DFT results

Al2InYSc2N6 (P1, triclinic)
functional: GGA-PBE
shear modulus (VRH average): 54.92 GPa
Hill Young's modulus EH: 146.0 GPa
max. Γ phonon freq. (computed cell): 683.7 cm-1
mixing energy relative to ScInAlN3 and ScYAlN3 in the Cc structure: 4.525 meV/atom
reciprocal of the direction-averaged inverse hole effective mass: 2.074 mₑ

Hf2InTlO6 (Amm2, orthorhombic)
functional: MACE-MPA-0 (machine-learned potential)
shear modulus (VRH average): 22.18 GPa
Hill Young's modulus EH: 57.78 GPa
max. Γ phonon freq. (computed cell): 771.5 cm-1
ν_VRH: 0.302
speed of sound (longitudinal, polycrystalline): 3.547 km s⁻¹
vt (polycrystal): 1.888 km s⁻¹

Ni8PtFe3 (Pmmm, orthorhombic)
functional: EAM (force field)
shear modulus (VRH average): 65.44 GPa
Hill Young's modulus EH: 173.9 GPa
ν_VRH: 0.329

Se5S4 (P1)
functional: PET-OMAD-S+D3(BJ) (machine-learned potential)
shear modulus (VRH average): 15.96 GPa
Hill Young's modulus EH: 40.71 GPa
max. Γ phonon freq. (computed cell): 320.6 cm-1
ν_VRH: 0.275
speed of sound (longitudinal, polycrystalline): 3.366 km s⁻¹
vt (polycrystal): 1.874 km s⁻¹

Re6V2Zr3Hf (P3m1, trigonal)
functional: SevenNet-l3i5 (machine-learned potential)
shear modulus (VRH average): 10.55 GPa
Hill Young's modulus EH: 31.17 GPa
max. Γ phonon freq. (computed cell): 330.6 cm-1
mixing energy relative to Hf2VRe3 and Zr2VRe3 in the P63/mmc structure: -0.428 meV/atom
ν_VRH: 0.478

ordered InP0.5Sb0.5 (P3m1, trigonal)
functional: GGA-PBEsol
remark: doubtful
shear modulus (VRH average): 23.01 GPa
Hill Young's modulus EH: 60.03 GPa
single-crystal elastic constant C11: 83.13 GPa
single-crystal elastic constant C12: 38.44 GPa
single-crystal elastic constant C13: 28.73 GPa
single-crystal elastic constant C33: 103.5 GPa

W2GeSi3 (Amm2)
functional: GGA-PBEsol
shear modulus (VRH average): 187.4 GPa
Hill Young's modulus EH: 438.8 GPa

B2PN (Cm, monoclinic)
functional: MACE-MPA-0 (machine-learned potential)
shear modulus (VRH average): 93.49 GPa
Hill Young's modulus EH: 238.3 GPa
max. Γ phonon freq. (computed cell): 653.9 cm-1
mixing energy relative to BN and BP in the P63mc structure: 538.8 meV/atom
ν_VRH: 0.274
Vickers hardness (empirical model): 14.12 GPa

ordered InSb0.25P0.75 (P-43m, cubic)
functional: GGA-PBE
shear modulus (VRH average): 25.98 GPa
Hill Young's modulus EH: 66.69 GPa
single-crystal elastic constant C11: 74.94 GPa
single-crystal elastic constant C12: 39.54 GPa
single-crystal elastic constant C44: 33.61 GPa
ν_VRH: 0.283

Zn4MgSe3Te2 (Cm, monoclinic)
functional: PET-OMAD-S (machine-learned potential)
shear modulus (VRH average): 22.12 GPa
Hill Young's modulus EH: 58.15 GPa
ν_VRH: 0.315

Sn2AuSb2 (Aea2, orthorhombic)
functional: SevenNet-l3i5 (machine-learned potential)
remark: doubtful: the cell is unstable against strain in DFT
shear modulus (VRH average): 5.24 GPa
Hill Young's modulus EH: 15.26 GPa

Cd4SSeTe2 (Pmm2)
functional: PET-MAD-S 1.6+D3(BJ) (machine-learned potential)
shear modulus (VRH average): 13.58 GPa
Hill Young's modulus EH: 37.12 GPa

SnSiO4 (Cmmm)
functional: GGA-PBE
shear modulus (VRH average): 121.5 GPa
Hill Young's modulus EH: 308.1 GPa

CuIrRb2Cs2C4 (P3m1, trigonal)
functional: MACE-MPA-0 (machine-learned potential)
shear modulus (VRH average): 14.35 GPa
Hill Young's modulus EH: 37.19 GPa
max. Γ phonon freq. (computed cell): 1709 cm-1
mixing energy relative to Rb4IrCuC4 and Cs4IrCuC4 in the P-3m1 structure: 0.367 meV/atom

W2NbSi6 (Fmmm, orthorhombic)
functional: PET-OMAD-S (machine-learned potential)
shear modulus (VRH average): 148.0 GPa
Hill Young's modulus EH: 354.6 GPa

Rb4PCl (Pmn21, orthorhombic)
functional: GGA-PBEsol
shear modulus (VRH average): 3.59 GPa
Hill Young's modulus EH: 9.51 GPa